[WC] RbCaCl3 in P4/mbm, (100) surface, 7.4 Å film: surface formation energy = 0.28 J/m²